Calculated properties

compound, space group, theory, result
AgZnCrF6, P-31c, r2SCAN+U, field gradient Vzz (Ag) -1.52 ×10²¹ V/m²; field gradient's asymmetry (Ag) 0.00; field gradient Vzz (Zn) 2.12 ×10²¹ V/m²; field gradient's asymmetry (Zn) 0.00; quadrupole coupling size (Zn) 6.25 MHz; highest NQR line (Zn) 1.87 MHz
La8Al2Ge, C2/m, DFT (r2SCAN), field gradient Vzz (Al) -1.26 ×10²¹ V/m²; field gradient's asymmetry (Al) 0.27; quadrupole coupling size (Al) 4.48 MHz; highest NQR line (Al) 1.33 MHz; field gradient Vzz (Ge) 3.51 ×10²¹ V/m²; field gradient's asymmetry (Ge) 0.28
CoZn3, P63/mmc, DFT (r2SCAN), field gradient Vzz (Co) -1.71 ×10²¹ V/m²; field gradient's asymmetry (Co) 0.00; quadrupole coupling size (Co) 17.3 MHz; highest NQR line (Co) 3.72 MHz; field gradient Vzz (Zn) 2.47 ×10²¹ V/m²; field gradient's asymmetry (Zn) 0.23
TlAg₂RhCl₈, P2/m, r2SCAN+rVV10, field gradient Vzz (Tl) 19.9 ×10²¹ V/m²; field gradient's asymmetry (Tl) 0.69; field gradient Vzz (Ag) 5.47 ×10²¹ V/m²; field gradient's asymmetry (Ag) 0.80; field gradient Vzz (Rh) -6.73 ×10²¹ V/m²; field gradient's asymmetry (Rh) 0.04
BiRhS₂, P3m1, r2SCAN+rVV10, field gradient Vzz (Bi) 49.5 ×10²¹ V/m²; field gradient's asymmetry (Bi) 0.00; quadrupole coupling size (Bi) 505 MHz; highest NQR line (Bi) 84.2 MHz; field gradient Vzz (Rh) 4.71 ×10²¹ V/m²; field gradient's asymmetry (Rh) 0.00
YBiS₃, P2₁/m, r2SCAN+rVV10, field gradient Vzz (Y) 3.14 ×10²¹ V/m²; field gradient's asymmetry (Y) 0.09; field gradient Vzz (Bi) -10.8 ×10²¹ V/m²; field gradient's asymmetry (Bi) 0.42; quadrupole coupling size (Bi) 110 MHz; highest NQR line (Bi) 18.1 MHz
ordered Zr₀.₅Ti₀.₅Rh, P4/mmm, DFT (r2SCAN), field gradient Vzz (Zr) -7.15 ×10²¹ V/m²; field gradient's asymmetry (Zr) 0.00; quadrupole coupling size (Zr) 30.4 MHz; highest NQR line (Zr) 9.12 MHz; field gradient Vzz (Ti) 0.98 ×10²¹ V/m²; field gradient's asymmetry (Ti) 0.00
CoAlGe, Pnma, DFT (r2SCAN), field gradient Vzz (Co) 3.46 ×10²¹ V/m²; field gradient's asymmetry (Co) 0.91; quadrupole coupling size (Co) 35.1 MHz; highest NQR line (Co) 6.85 MHz; field gradient Vzz (Al) 3.34 ×10²¹ V/m²; field gradient's asymmetry (Al) 0.87
NbV₃Ga₂, C2/m, DFT (r2SCAN), field gradient Vzz (Nb) 7.74 ×10²¹ V/m²; field gradient's asymmetry (Nb) 0.69; quadrupole coupling size (Nb) 59.9 MHz; highest NQR line (Nb) 9.59 MHz
Na₄Y₃ScO₈, R-3m, DFT (r2SCAN), field gradient Vzz (Y) 8.21 ×10²¹ V/m²; field gradient's asymmetry (Y) 0.23; field gradient Vzz (Sc) 1.94 ×10²¹ V/m²; field gradient's asymmetry (Sc) 0.00; quadrupole coupling size (Sc) 10.3 MHz; highest NQR line (Sc) 2.21 MHz
Ti10Ga6C, P-31m, DFT (r2SCAN), field gradient Vzz (Ga) 6.50 ×10²¹ V/m²; field gradient's asymmetry (Ga) 0.45; quadrupole coupling size (Ga) 26.9 MHz; highest NQR line (Ga) 13.9 MHz; field gradient Vzz (C) -0.39 ×10²¹ V/m²; field gradient's asymmetry (C) 0.00
VNi₉Ga₂, P4/mmm, DFT (r2SCAN), field gradient Vzz (V) 1.08 ×10²¹ V/m²; field gradient's asymmetry (V) 0.00; quadrupole coupling size (V) 1.36 MHz; highest NQR line (V) 0.292 MHz; field gradient Vzz (Ga) 0.30 ×10²¹ V/m²; field gradient's asymmetry (Ga) 0.00
K₂FeIrO₆, Fm-3m, r2SCAN+U, field gradient Vzz (O) 9.04 ×10²¹ V/m²; field gradient's asymmetry (O) 0.04; quadrupole coupling size (O) 5.59 MHz; highest NQR line (O) 1.68 MHz
Ca₂Pd₂Si, C2/c, DFT (r2SCAN), field gradient Vzz (Ca) 3.31 ×10²¹ V/m²; field gradient's asymmetry (Ca) 0.76; quadrupole coupling size (Ca) 3.26 MHz; highest NQR line (Ca) 0.656 MHz; field gradient Vzz (Pd) 13.4 ×10²¹ V/m²; field gradient's asymmetry (Pd) 0.73
Sc₄Mg₅In, C2/m, DFT (r2SCAN), field gradient Vzz (In) 9.47 ×10²¹ V/m²; field gradient's asymmetry (In) 0.27; quadrupole coupling size (In) 177 MHz; highest NQR line (In) 29.3 MHz
Sr₂MnGaSe₅, Cmc2₁, r2SCAN+rVV10, field gradient Vzz (Mn) -1.41 ×10²¹ V/m²; field gradient's asymmetry (Mn) 0.64; quadrupole coupling size (Mn) 11.3 MHz; highest NQR line (Mn) 3.16 MHz; field gradient Vzz (Ga) -4.36 ×10²¹ V/m²; field gradient's asymmetry (Ga) 0.39